Simulation summary

GGA-PBE gives the ordered CuIn0.5Al1.5 (110) surface (space group Fmm2) (4.4 Å thick film) a vacuum work function of 4.30 eV.
Stillinger-Weber (force field) predicts that Cd3Hg3S3TeSe2 (space group P31m) has a G_VRH of 26.70 GPa, a Young's modulus E in the Hill approximation of 69.03 GPa, a maximum zone-centre phonon frequency ω_max of the modelled cell of 353.1 cm-1 and a mixing energy relative to CdHgSSe and CdHgSTe in the P3m1 structure of 0.011 meV/atom.
DFT-LDA predicts that aluminum substituting for tin (AlSn) in SnPtS2Se2 (space group P3m1) (on 1 of 4 sublattice sites) (remark: doubtful: it includes the strain energy of another functional's geometry) has a substitution energy E_sub of -1.55 eV.
GGA-PBEsol predicts that neutral antisite zirconium on the hafnium sublattice (ZrHf) in ordered Hf0.5Zr0.5N (space group P-6m2) (36 atoms per supercell) has a DOS near EF (about ±0.4 eV) of 0.249 states/eV per atom.
DFT-LDA gives Sn3S2Se4 (space group Cm) an enthalpy of formation of -0.37 eV atom⁻¹.
revPBE gives a (100) slab of rutile (titanium(IV) oxide) (11.5 Å thick film) (remark: doubtful: it includes the strain energy of another functional's geometry) a specific surface energy of 0.52 J/m². Experiment gives TiO2 (rutile, P42/mnm) a mean surface energy of 2.2 J/m² (anhydrous surface).
HSE06@PBE predicts that a sheet of GeTe has a CBM depth below vacuum of 3.18 eV.
PBE+D3(BJ) predicts that the Heusler LuCu2In (110) surface (space group Fm-3m) (7.0 Å thick film) has a calculated band gap of 0.00 eV.
MS2 predicts that a two-dimensional crystal of ordered GaTe0.5Se0.5 (remark: doubtful) has a CBM depth below vacuum of 4.06 eV.
DFT-LDA gives a thin film exposing the (11-20) face of gallium(III) antimonide (thickness ≈ 8 Å, P substituted for the outermost Sb) a mean NN distance of 2.390 Å, a thickness between the outermost atoms of 5.981 Å and a first-neighbor distance from a substitutional site to the film's host atoms of 2.302 Å.
GGA-PBE predicts that MgCd2Ag3 (space group P-3m1) has an enthalpy of formation of -0.13 eV atom⁻¹.
rSCAN predicts that a neutral vacancy on the zirconium sublattice (VZr) in C15 ZrMo2 (space group Fd-3m) (supercell size: 24 atoms, chemical potential limit: Zr-rich) (remark: doubtful: it includes the strain energy of another functional's geometry) has an E_form of 5.74 eV.
GGA-PBE gives titanium monosilicide (space group Cmmm) an enthalpy of formation of -0.53 eV atom⁻¹. As measured, TiSi (Pnma) has a formation enthalpy of -39.2 kcal/mol, or -0.85 eV/atom (298 K).
GGA-PBEsol gives the cubic barium dichloride (111) surface (16.7 Å thick film) an ionization potential of 7.13 eV.
r2SCAN+rVV10 predicts that the RbPb2AsBr2 (11-20) surface (space group P-6m2) (4.3 Å thick film) has an ionization potential of 4.44 eV.
DFT-LDA gives a sheet of PbSe (space group Cmcm) (3 layers) an ionization potential of 4.71 eV.
vdW-DF-C09 predicts that chlorine substituting for selenium (ClSe) (site 2 of 6) in ordered Ta0.5Nb0.5S0.5Se1.5 (space group P3m1) (on 1 of 18 sublattice sites) (remark: doubtful: it includes the strain energy of another functional's geometry) has a substitution energy E_sub of -1.32 eV.
rev-vdW-DF2 predicts that a two-dimensional crystal of Al2PBr has an ionization potential of 5.09 eV.
HSE06@PBE predicts that the corundum-type diindium trioxide (10-11) surface (space group R-3c) (4.6 Å thick film) has a CBM depth below vacuum of 4.80 eV. As measured, In2O3 (Ia-3) has an electron affinity of 4.5 eV.
GGA-PBEsol predicts that Mg2Sc (space group P63/mmc) has a DOS near EF (about ±0.2 eV) of 1.104 states/eV per atom.
r²SCAN predicts that Fe4Sb3AsS4 (space group P1) (remark: doubtful: it includes the strain energy of another functional's geometry) has a mixing energy relative to FeSbS and FeAsS in the P21/c structure of 18.17 meV/atom.
rigid-ion Morse (force field) predicts that SnGeSi4O12 (space group C2) has a K0 of 30 GPa.
HSE gives Sn3MgO4 (space group P-1) a calculated band gap of 1.65 eV.
GGA-PBE gives titanium substituting for zirconium (Ti_Zr) (site 1 of 2) in Zr2VN3 (space group P-3m1) (with 25% titanium) a lattice constant a of 3.112 Å, a cell parameter along the c axis of 15.10 Å, an average distance from the dopant site to its 6 nearest neighbors of 2.153 Å and a volume change per atom of -4.308 %.
GGA-PBEsol gives ordered MgSe0.25S0.25Te0.5 (space group Pm) an average distance between Se and its 4 nearest neighbours of 2.589 Å and an average distance between S and its 4 nearest neighbours of 2.494 Å.
MACE-MPA-0 (machine-learned potential) predicts that phosphorus substituting for sulfur (PS) in magnesium cobalt sulfide (space group Fd-3m) (on 1 of 16 sublattice sites) has a substitution energy E_sub of 0.58 eV.
GGA-PBEsol gives the ordered CuGa0.5In0.5O2 (11-20) surface (space group P-3m1) (4.7 Å thick film) a mean NN distance of 1.863 Å, a geometric slab thickness excluding atomic radii of 3.296 Å and a minimum atomic pair distance r_min of 1.798 Å.
GGA-PBE predicts that TiTaCAl (space group R3m) has a calculated band gap of 0.00 eV.
HSE06@PBE predicts that a two-dimensional crystal of ordered BiSbTe2.5Se0.5 (remark: doubtful) has a CBM depth below vacuum of 4.11 eV.
GGA-PBE gives a neutral N vacancy (site 4 of 7) in W6MoN7 (space group Cm) (42-atom cell, from the pure elements) an E_form of -0.43 eV.
GGA-PBE predicts that cubic Rb3Bi (space group Fm-3m) has an enthalpy of formation of -0.32 eV atom⁻¹.
PET-OMat-S (machine-learned potential) gives TiNiSi4 (space group R-3m) an enthalpy of formation of -0.34 eV atom⁻¹.